DFT results

cubic Ca6SiGeO2 in No. 225 | BEEF-vdW | cell volume per atom: 21.4 Å³/atom
CsPdO6I in P312 | DFT-LDA | cell volume per atom: 16.7 Å³/atom
rhombohedral Ba2SrV2O8 in No. 166 | AM05 | cell volume per atom: 15.3 Å³/atom
tetragonal B2PAs in No. 122 | GGA-PBEsol | cell volume per atom: 12.5 Å³/atom